First-principles data

A phosphorus atom occupying an aluminum lattice site in sapphire (Al2O3) (charge +2, atom: Al with 6 O at 1.81 to 2.24 Å, 3.6 Å from the defect) was studied in PBEsol ΔSCF on r²SCAN geometries (remark: such values missed their lab check, which had only other elements), where its Al 2p binding energy shift with respect to the pristine bulk equals 0.82 eV.